Co₂Au₃In₂Bi (#25), at 8 GPa / PBEsol / density of states within about 0.2 eV of the Fermi level: 0.885 states/eV per atom / spin polarisation near the Fermi level: -52.88 % / largest spin moment on one atom: 1.250 μB
CuPtOCl2 (C2/c), on the lattice of PdPtOCl2 / r²SCAN (remark: doubtful: a missing or small moment may come from starting with too little spin, or none) / density of states within about 0.2 eV of the Fermi level: 0.577 states/eV per atom
ordered GaAs₀.₈Sb₀.₂ (#166) / MS-B86bl (remark: doubtful) / density of states within about 0.2 eV of the Fermi level: 0.508 states/eV per atom
corundum-type V₂O₃ (#167) / PBEsol / density of states within about 0.2 eV of the Fermi level: 0.306 states/eV per atom / spin polarisation near the Fermi level: 22.42 % / largest spin moment on one atom: 1.013 μB; vs experiment: ordered moment 1.2 μB (for V)